Simulation summary

m-phase HfO2 (P21/c) with a silicon content of 6.25% of all cations (clamped to the polar phase's (111) plane at -3% biaxial strain, in its own lowest orientation, one quasi-random Hf30Si2O64 cell) was studied in HSE06 on r2SCAN+rVV10 geometries (remark: not checked against measurements; the monoclinic phase is strongly distorted), where its calculated band gap (counting any defect levels) equals 6.14 eV.
Within HSE06, polar orthorhombic (Pca21) HfO2 with W on 6.25% of the cation sites and compensating vacancies on 3.12% of the cation sites (stress-free, one quasi-random Hf29W2O64 cell) (remark: not checked against measurements) is found to have a calculated band gap (counting any defect levels) of 3.92 eV.
wurtzite Al0.75Sc0.25N with B on 8.33% of the cation sites ((0001) film at +1% biaxial strain, one quasi-random Al32Sc12B4N48 cell) was studied in HSE06 on r2SCAN+rVV10 geometries (remark: this method missed its lab check), where its calculated band gap (counting any defect levels) equals 3.28 eV.
wurtzite GaN with Mg on 4.17% of the cation sites and Hf on 4.17% of the cation sites (stress-free, one quasi-random Ga44Mg2Hf2N48 cell) was studied in HSE06 (remark: this method missed its lab check), where its calculated band gap (counting any defect levels) equals 3.22 eV.
polar orthorhombic HfO2 (space group 29) with cation-site Ca at 3.12% and compensating O vacancies on 1.56% of the O sublattice ((111) film at 0% biaxial strain, one quasi-random Hf31CaO63 cell) was studied in r2SCAN (remark: not checked against measurements), where its calculated band gap (counting any defect levels) equals 4.13 eV.
the tetragonal (P42/nmc) phase of HfO2 doped with Gd on 6.25% of cation sites, with 1.56% of the O sites vacant for charge compensation (clamped to the polar phase's (111) plane at +1% biaxial strain, in its own lowest orientation, one quasi-random Hf30Gd2O63 cell) was studied in r2SCAN+rVV10 (remark: not checked against measurements; the tetragonal cell is distorted, and is tetragonal only on average; 4f levels left out), where its calculated band gap (counting any defect levels) equals 4.84 eV.
t-phase (P42/nmc) HfO2 with La and Ce dopants on 6.25% and 3.12% of the cation sites and compensating vacancies on 1.56% of the O sublattice (stress-free, one quasi-random Hf29La2CeO63 cell) was studied in LDA (remark: not checked against measurements; the tetragonal cell is distorted, and is tetragonal only on average), where its calculated band gap (counting any defect levels) equals 1.71 eV.
Within HSE06 on r2SCAN+rVV10 geometries, the 180° domain wall on (010) in polar orthorhombic (Pca21) Hf0.75Zr0.25O2 (with the tetragonal pattern kept and the polar layers shifted by half a cell, cations ordered with one Zr in each 12-atom cell) (remark: not checked against measurements) is found to have a calculated band gap (of a single domain, on the supercell's k-mesh) of 5.82 eV, a calculated band gap (with the walls, on the supercell's k-mesh) of 5.68 eV, a valence band edge relative to a single domain's of 0.13 eV and a conduction band edge relative to a single domain's of -0.01 eV.
Within HSE06, Y,Sc-codoped polar orthorhombic (Pca2_1) ZrO2 with Y on 3.12% and Sc on 3.12% of the cation sites and compensating vacancies on 1.56% of the O sites (stress-free, one quasi-random Zr30YScO63 cell) (remark: not checked against measurements) is found to have a calculated band gap (counting any defect levels) of 5.02 eV.
Within LDA, perovskite-phase NaTaO3 ((001) film at +3% biaxial strain, space group Cc) (remark: not checked against measurements) is found to have a calculated band gap of 2.68 eV.
polar orthorhombic Hf0.5Zr0.5O2 (space group 29) with cation-site Sc at 6.25% and compensating O vacancies on 1.56% of the O sublattice ((111) film at 0% biaxial strain, one quasi-random Hf15Zr15Sc2O63 cell, uniform polarization reversal through the tetragonal structure) was studied in HSE06 on r2SCAN+rVV10 geometries, where its calculated band gap (at the transition state) equals 5.48 eV.
Within DD-PBE0 on r2SCAN+rVV10 geometries, rutile-structured TiO2 with Ti-site Ge substitution (6 in 8 f.u.) (one quasi-random cell, stress-free, space group Imm2) (remark: not checked against measurements) is found to have a calculated band gap of 3.84 eV.
monoclinic (P21/c) ZrO2 with Ba on 6.25% of the cation sites and compensating vacancies on 3.12% of the O sites (stress-free, one quasi-random Zr30Ba2O62 cell) was studied in HSE06 (remark: not checked against measurements), where its calculated band gap (counting any defect levels) equals 5.28 eV.
GaN in the B4 (wurtzite) structure ((0001) film at -3% biaxial strain) was studied in HSE06 on r2SCAN+rVV10 geometries (remark: this method missed its lab check), where its calculated band gap equals 3.37 eV.
an SnS-type monolayer of SnTe (at +4% strain along the armchair axis with the other axis held, relaxed from a polar start) was studied in HSE06 on r2SCAN+rVV10 geometries (remark: not checked against measurements), where its calculated band gap equals 1.27 eV.
tetragonal (P42/nmc) ZrO2 with N on 3.12% of the anion sites and F on 3.12% of the anion sites (stress-free, Zr32O60N2F2 cell) was studied in PBEsol (remark: not checked against measurements), where its calculated band gap (counting any defect levels) equals 3.62 eV.